Simulation summary

r2SCAN meta-GGA run on AgCs2H3 (space group No. 15) finished: calculated least direct gap = 2.50 eV
HSE06 hybrid DFT run on Li4S8Ti3 (space group No. 166) finished: calculated least direct gap = 1.01 eV, calculated band gap with spin-orbit coupling = 0.97 eV
HSE06 hybrid DFT run on TmO(OH) (space group P21/m) (remark: 4f levels left out) finished: calculated least direct gap = 5.82 eV
HSE06 hybrid DFT run on Sr2Pb2GdCu3O8 (space group P4/mmm) finished: calculated least direct gap = 2.24 eV
HSE06 hybrid DFT run on Cs5F6Rb (space group No. 12) finished: calculated least direct gap = 7.35 eV, calculated band gap with spin-orbit coupling = 7.27 eV
HSE06 hybrid DFT run on FInO3Te (space group No. 14) finished: calculated least direct gap = 4.97 eV, calculated band gap with spin-orbit coupling = 4.83 eV, calculated least direct gap with spin-orbit coupling = 4.95 eV
HSE06 hybrid DFT run on Pr2Cu2O5 (space group Pbam) (remark: 4f levels left out) finished: calculated least direct gap = 3.34 eV
r2SCAN meta-GGA run on NaBiF4 (sodium bismuth tetrafluoride) (space group No. 123) finished: calculated least direct gap = 5.43 eV, calculated band gap with spin-orbit coupling = 3.66 eV
HSE06 hybrid DFT run on O10PuTa3 (space group No. 70) finished: calculated least direct gap = 4.34 eV
HSE06 hybrid DFT run on Cs2CdH4 (space group Pnma) finished: calculated least direct gap = 4.81 eV, calculated band gap with spin-orbit coupling = 4.77 eV
HSE06 hybrid DFT run on Br4CeH2La (space group No. 187) finished: calculated least direct gap = 4.20 eV
HSE06 hybrid DFT run on Pu2NI3 (space group C2/m) finished: calculated least direct gap = 1.40 eV
HSE06 hybrid DFT run on Ba2N3Ta (space group No. 63) finished: calculated least direct gap = 2.44 eV, calculated band gap with spin-orbit coupling = 2.39 eV, calculated least direct gap with spin-orbit coupling = 2.45 eV
HSE06 hybrid DFT run on C13H11ClF3NO2 (space group No. 2) finished: calculated least direct gap = 4.22 eV, calculated band gap with spin-orbit coupling = 4.20 eV
r2SCAN+rVV10 run on AsBi3S6 (space group No. 36) finished: calculated least direct gap = 1.70 eV, calculated band gap with spin-orbit coupling = 1.10 eV
r2SCAN+U run on CuFeO6Y2 (space group No. 14) finished: calculated least direct gap = 0.98 eV
HSE06 hybrid DFT run on C15H14F3N3O3 (space group No. 2) finished: calculated least direct gap = 3.79 eV, calculated band gap with spin-orbit coupling = 3.76 eV
HSE06 hybrid DFT run on CaClCsI2 (space group No. 123) finished: calculated least direct gap = 5.28 eV, calculated band gap with spin-orbit coupling = 4.81 eV, calculated least direct gap with spin-orbit coupling = 4.93 eV
HSE06 hybrid DFT run on BaFeO10Si4 (space group No. 129) finished: calculated least direct gap = 4.30 eV
HSE06 hybrid DFT run on K2AgVSe4 (space group Fddd) finished: calculated least direct gap = 2.00 eV, calculated band gap with spin-orbit coupling = 1.91 eV
HSE06 hybrid DFT run on CaHfLa2O6 (space group No. 14) finished: calculated least direct gap = 6.43 eV, calculated band gap with spin-orbit coupling = 6.36 eV, calculated least direct gap with spin-orbit coupling = 6.42 eV
HSE06 hybrid DFT run on Cl5MnRa (space group No. 9) finished: calculated least direct gap = 2.48 eV, calculated band gap with spin-orbit coupling = 2.45 eV
HSE06 hybrid DFT run on C15H12BF4N3O (space group No. 2) finished: calculated least direct gap = 2.79 eV, calculated band gap with spin-orbit coupling = 2.74 eV
HSE06 hybrid DFT run on Ba3MnO9Pu2 (space group No. 164) finished: calculated least direct gap = 1.80 eV
r2SCAN meta-GGA run on Li4O6SbTl (space group No. 12) finished: calculated least direct gap = 2.22 eV, calculated band gap with spin-orbit coupling = 1.93 eV
HSE06 hybrid DFT run on FeH6U (space group No. 12) finished: calculated least direct gap = 2.39 eV
HSE06 hybrid DFT run on Br6HgIn2Pa (space group No. 5) finished: calculated least direct gap = 0.60 eV
HSE06 hybrid DFT run on LiO7P2Rh (space group No. 4) finished: calculated least direct gap = 3.68 eV, calculated band gap with spin-orbit coupling = 3.57 eV
HSE06 hybrid DFT run on AgNiPd2O6 (space group C2/m) finished: calculated least direct gap = 1.55 eV
r2SCAN+rVV10 run on Br2Cs3I5Pb2 (space group No. 139) finished: calculated least direct gap = 2.05 eV, calculated band gap with spin-orbit coupling = 1.09 eV
HSE06 hybrid DFT run on KNb(PO4)2 (space group C2/c) finished: calculated least direct gap = 4.37 eV, calculated band gap with spin-orbit coupling = 4.32 eV
HSE06 hybrid DFT run on LiSSeV (space group No. 164) finished: calculated least direct gap = 1.56 eV